First-principles data

harmonic transition-state theory on rev-vdW-DF2 gives the reaction Si2H6* → SiH3SiH2* + H* on Ni-terminated δ-Ni2Si(100) (axes b < a < c) precovered with 2.9 CH2CHCH2 per nm² (1.05 nm² cell) (remark: this method missed its lab check on clean surfaces' barriers; the layer rearranges into a higher form than its reference, and a lower one may exist; it may split as it lands) a log10 of the forward rate constant in s⁻¹ (200 °C) of 12.8, a log10 of the forward rate constant in s⁻¹ (300 °C) of 12.8 and a log10 of the forward rate constant in s⁻¹ (400 °C) of 12.9.

harmonic transition-state theory on RPBE//rev-vdW-DF2 predicts that the reaction Ir(CH3C(O)CHC(CH2)O)(CO)2* → Ir(CO)2* + CH3C(O)CHC(CH2)O* on Ir(100) (remark: no saddle was found on the path) has a log10 of the forward rate constant in s⁻¹ (200 °C) of 8.8, a log10 of the forward rate constant in s⁻¹ (300 °C) of 9.7, a log10 of the forward rate constant in s⁻¹ (400 °C) of 10.4 and a log10 of the backward rate constant in s⁻¹ (300 °C, per site at unit coverages) of 8.3.

harmonic transition-state theory on optB88-vdW//rev-vdW-DF2 predicts that the step BH3* → BH2* + H* on hfac-precovered Rh(111) (1.3 hfac/nm²) (1.57 nm² cell, hfac: hexafluoroacetylacetonate) (remark: the same calculation in rev-vdW-DF2 missed its lab check on clean surfaces' barriers) has a log10 of the forward rate constant in s⁻¹ (200 °C) of 12.9, a log10 of the forward rate constant in s⁻¹ (300 °C) of 13.0, a log10 of the forward rate constant in s⁻¹ (400 °C) of 13.1 and a log10 of the backward rate constant in s⁻¹ (300 °C, per site at unit coverages) of 11.7.

harmonic transition-state theory on rev-vdW-DF2 gives the surface reaction MoOF4_ads → MoOF3_ads + F_ads on Mo(110) with 14.3 × 10¹⁴ cm⁻² of preadsorbed Zn (A = 1.12 nm²) (remark: this method missed its lab check on clean surfaces' barriers; DFT didn't follow the whole path; may be too fast, as any rise to the separated fragments isn't counted) a log10 of the forward rate constant in s⁻¹ (200 °C) of 5.7, a log10 of the forward rate constant in s⁻¹ (300 °C) of 7.0, a log10 of the forward rate constant in s⁻¹ (400 °C) of 7.9 and a log10 of the reaction probability per collision from the gas (300 °C) of 0.0.

harmonic transition-state theory on RPBE//rev-vdW-DF2 predicts that SiH2(CH3)2* → SiH(CH3)2* + H* on Ni(111) (remark: it probably has a faster way to split; no saddle was found on the path; the reactant is unbound in this method, so this means little) has a log10 of the forward rate constant in s⁻¹ (200 °C) of 12.9, a log10 of the forward rate constant in s⁻¹ (300 °C) of 13.0 and a log10 of the forward rate constant in s⁻¹ (400 °C) of 13.1.

harmonic transition-state theory on r²SCAN+rVV10//rev-vdW-DF2 predicts that the reaction Cu(hfac)(cod)* → Cu(cod)* + hfac* on Al-terminated θ-CuAl2(001) precovered with 15.9 Al per nm² (1.83 nm² cell, cod: 1,5-cyclooctadiene, hfac: hexafluoroacetylacetonate) (remark: the same calculation in rev-vdW-DF2 missed its lab check on clean surfaces' barriers; the surface itself rearranges; the saddle has no imaginary mode on a rigid slab; may be too fast, as any rise to the separated fragments isn't counted) has a log10 of the forward rate constant in s⁻¹ (200 °C) of 10.7, a log10 of the forward rate constant in s⁻¹ (300 °C) of 11.0 and a log10 of the forward rate constant in s⁻¹ (400 °C) of 11.2.

harmonic transition-state theory on RPBE//rev-vdW-DF2 predicts that the reaction Ti(CH3CH(CH2)CH3)CpCl2* → TiCpCl2* + CH3CH(CH2)CH3* on Al-terminated γ-TiAl(110) (remark: a lower path, on which other bonds change too, may exist) has a log10 of the forward rate constant in s⁻¹ (200 °C) of 7.6, a log10 of the forward rate constant in s⁻¹ (300 °C) of 8.7 and a log10 of the forward rate constant in s⁻¹ (400 °C) of 9.4.

harmonic transition-state theory on optB88-vdW//rev-vdW-DF2 gives the dissociation of adsorbed Rh(CH2CHCH2)(CO)2 into adsorbed Rh(CH2CHCH2)(CO) and CO on the Al/Rh-terminated RhAl(110) surface bearing 4.0 Al(CH3) per nm² (A = 1.01 nm²) (remark: the same calculation in rev-vdW-DF2 missed its lab check on clean surfaces' barriers; an adsorbed state may be short-lived) a log10 of the forward rate constant in s⁻¹ (200 °C) of 12.4, a log10 of the forward rate constant in s⁻¹ (300 °C) of 12.5 and a log10 of the forward rate constant in s⁻¹ (400 °C) of 12.6.

harmonic transition-state theory on optB88-vdW//rev-vdW-DF2 gives the reaction COH* → CO* + H* on Al-terminated Ni2Al3(10-11) (remark: the same calculation in rev-vdW-DF2 missed its lab check on barriers) a log10 of the forward rate constant in s⁻¹ (200 °C) of -0.1, a log10 of the forward rate constant in s⁻¹ (300 °C) of 2.1, a log10 of the forward rate constant in s⁻¹ (400 °C) of 3.6 and a log10 of the backward rate constant in s⁻¹ (300 °C, per site at unit coverages) of -4.5.

harmonic transition-state theory on RPBE//rev-vdW-DF2 predicts that the reaction SiI2CH3* → SiICH3* + I* on Si-terminated HfSi(210) (axes b < c < a) has a log10 of the forward rate constant in s⁻¹ (200 °C) of 12.2, a log10 of the forward rate constant in s⁻¹ (300 °C) of 12.3, a log10 of the forward rate constant in s⁻¹ (400 °C) of 12.4 and a log10 of the backward rate constant in s⁻¹ (300 °C, per site at unit coverages) of 10.0.

harmonic transition-state theory on optB88-vdW//rev-vdW-DF2 gives bond scission in adsorbed HfNI yielding HfI* + N* on the Hf/N termination of HfN(100) (remark: the same calculation in rev-vdW-DF2 missed its lab check on barriers) a log10 of the forward rate constant in s⁻¹ (200 °C) of -24.6, a log10 of the forward rate constant in s⁻¹ (300 °C) of -18.2, a log10 of the forward rate constant in s⁻¹ (400 °C) of -13.7 and a log10 of the backward rate constant in s⁻¹ (300 °C, per site at unit coverages) of 6.5.

harmonic transition-state theory on RPBE//rev-vdW-DF2 predicts that *RuCl2(CO)3 → *RuCl(CO)3 + *Cl on C2H5*-precovered Ru(0001), 3.9 C2H5* nm⁻² (A = 1.02 nm²) (remark: the saddle has no imaginary mode on a rigid slab; the layer rearranges into a higher form than its reference, and a lower one may exist; may be too fast, as any rise to the separated fragments isn't counted) has a log10 of the forward rate constant in s⁻¹ (200 °C) of 8.2, a log10 of the forward rate constant in s⁻¹ (300 °C) of 8.9, a log10 of the forward rate constant in s⁻¹ (400 °C) of 9.4 and a log10 of the reaction probability per collision from the gas (300 °C, if the layer doesn't block it) of 0.0.

harmonic transition-state theory on rev-vdW-DF2 gives Co(CH2CHCH2)(CO)3* → Co(CO)3* + CH2CHCH2* on the (100) face of CoSi, Co/Si-terminated, with 5.1 I nm⁻² preadsorbed (A = 1.56 nm²) (remark: this method missed its lab check on clean surfaces' barriers; may be too fast, as any rise to the separated fragments isn't counted) a log10 of the forward rate constant in s⁻¹ (200 °C) of 3.7, a log10 of the forward rate constant in s⁻¹ (300 °C) of 4.9 and a log10 of the forward rate constant in s⁻¹ (400 °C) of 5.8.

harmonic transition-state theory on optB88-vdW//rev-vdW-DF2 gives CH3N(CH)CH2* → CH3N(CH)CH* + H* on Al/Ru-terminated RuAl(110) (remark: the same calculation in rev-vdW-DF2 missed its lab check on barriers) a log10 of the forward rate constant in s⁻¹ (200 °C) of 9.8, a log10 of the forward rate constant in s⁻¹ (300 °C) of 10.3, a log10 of the forward rate constant in s⁻¹ (400 °C) of 10.6 and a log10 of the backward rate constant in s⁻¹ (300 °C, per site at unit coverages) of 6.7.

harmonic transition-state theory on r²SCAN+rVV10//rev-vdW-DF2 gives the elementary step Mo(cyclo[CCHCHCHCH])* → Mo* + cyclo[CCHCHCHCH]* over Mo5Si3(110) with Si termination (remark: the same calculation in rev-vdW-DF2 missed its lab check on barriers; a much lower path may exist; DFT didn't follow the whole path) a log10 of the forward rate constant in s⁻¹ (200 °C) of -18.1, a log10 of the forward rate constant in s⁻¹ (300 °C) of -12.7, a log10 of the forward rate constant in s⁻¹ (400 °C) of -8.9 and a log10 of the backward rate constant in s⁻¹ (300 °C, per site at unit coverages) of 1.8.

harmonic transition-state theory on rev-vdW-DF2 gives the reaction Ti(N(CH3)2)3(Cp)* → Ti(CH3NCH2)(N(CH3)2)2(Cp)* + H* on Si-terminated C54-TiSi2(111) precovered with 13.2 H per nm² (A = 1.82 nm²) (remark: this method missed its lab check on clean surfaces' barriers; the surface itself rearranges; the layer rearranges into a lower form than its reference; the layer has a lower arrangement that the search missed; counts from the reactant's rearranged layer; the top may be too high, as its layer is in a higher form than the reactant's; the search may have missed a lower arrangement of the layer; may include a further rebuilding of the surface; no saddle, and the path may rise further; may be too fast, as any rise to the separated fragments isn't counted) a log10 of the forward rate constant in s⁻¹ (200 °C) of 0.6, a log10 of the forward rate constant in s⁻¹ (300 °C) of 2.5 and a log10 of the forward rate constant in s⁻¹ (400 °C) of 3.8.

harmonic transition-state theory on RPBE//rev-vdW-DF2 gives the elementary step SiICH2CHCH2* → CH2CHCH2* + SiI* on CoSi2(110) with mixed Co/Si termination (remark: the surface itself rearranges) a log10 of the forward rate constant in s⁻¹ (200 °C) of 3.1, a log10 of the forward rate constant in s⁻¹ (300 °C) of 4.9 and a log10 of the forward rate constant in s⁻¹ (400 °C) of 6.1.

harmonic transition-state theory on r²SCAN+rVV10//rev-vdW-DF2 gives MoOBr2* dissociation to MoBr2* and O* on Mo/Si-terminated t-MoSi2(110) (remark: the same calculation in rev-vdW-DF2 missed its lab check on barriers) a log10 of the forward rate constant in s⁻¹ (200 °C) of 3.5, a log10 of the forward rate constant in s⁻¹ (300 °C) of 5.2, a log10 of the forward rate constant in s⁻¹ (400 °C) of 6.4 and a log10 of the backward rate constant in s⁻¹ (300 °C, per site at unit coverages) of 7.2.

harmonic transition-state theory on RPBE//rev-vdW-DF2 predicts that the Pt(CH2CHCH2)2 + O → Pt(CH2CHCH2)(CH2CCH2) + OH reaction with all species adsorbed on Pt(111) has a log10 of the forward rate constant in s⁻¹ (200 °C, per site at unit coverages) of 1.5, a log10 of the forward rate constant in s⁻¹ (300 °C, per site at unit coverages) of 3.7, a log10 of the forward rate constant in s⁻¹ (400 °C, per site at unit coverages) of 5.2 and a log10 of the backward rate constant in s⁻¹ (300 °C, per site at unit coverages) of 2.9.

harmonic transition-state theory on r²SCAN+rVV10//rev-vdW-DF2 gives decomposition of surface-bound Al(CH3) to surface-bound Al and CH3 on Al-terminated NiAl(100) (remark: the same calculation in rev-vdW-DF2 missed its lab check on barriers; only an estimate, as no saddle converged) a log10 of the forward rate constant in s⁻¹ (200 °C) of 3.0, a log10 of the forward rate constant in s⁻¹ (300 °C) of 4.5, a log10 of the forward rate constant in s⁻¹ (400 °C) of 5.5 and a log10 of the backward rate constant in s⁻¹ (300 °C, per site at unit coverages) of 2.6.

harmonic transition-state theory on optB88-vdW//rev-vdW-DF2 predicts that Zr(CH3C(CH2)CH3)I3_ads → ZrI3_ads + CH3C(CH2)CH3_ads on Al-terminated D023-ZrAl3(110) (remark: the same calculation in rev-vdW-DF2 missed its lab check on barriers; only an estimate, as no saddle converged) has a log10 of the forward rate constant in s⁻¹ (200 °C) of 4.4, a log10 of the forward rate constant in s⁻¹ (300 °C) of 6.2, a log10 of the forward rate constant in s⁻¹ (400 °C) of 7.5 and a log10 of the backward rate constant in s⁻¹ (300 °C, per site at unit coverages) of 7.4.

harmonic transition-state theory on r²SCAN+rVV10//rev-vdW-DF2 predicts that dissociation of adsorbed CH3NC(CH2)N into adsorbed CH2CN and CH3N on Al/Cu-terminated η2-CuAl(001) (axis setting b < c < a) (remark: the same calculation in rev-vdW-DF2 missed its lab check on barriers; the barrier may be too low, as DFT didn't follow the whole path) has a log10 of the forward rate constant in s⁻¹ (200 °C) of -2.7, a log10 of the forward rate constant in s⁻¹ (300 °C) of 0.3, a log10 of the forward rate constant in s⁻¹ (400 °C) of 2.4 and a log10 of the backward rate constant in s⁻¹ (300 °C, per site at unit coverages) of 4.4.

harmonic transition-state theory on r²SCAN+rVV10//rev-vdW-DF2 gives the reaction Si3H8* → SiH3SiHSiH3* + H* on Si-terminated TaSi2(10-12) precovered with 3.9 N(CH3)2 per nm² (1.53 nm² cell) (remark: the same calculation in rev-vdW-DF2 missed its lab check on clean surfaces' barriers; an adsorbed state may be short-lived; it may split as it lands; the saddle has no imaginary mode on a rigid slab; the layer rearranges into a higher form than its reference, and a lower one may exist; the saddle is mainly another motion than the bond's breaking) a log10 of the forward rate constant in s⁻¹ (200 °C) of 2.4, a log10 of the forward rate constant in s⁻¹ (300 °C) of 3.6 and a log10 of the forward rate constant in s⁻¹ (400 °C) of 4.5.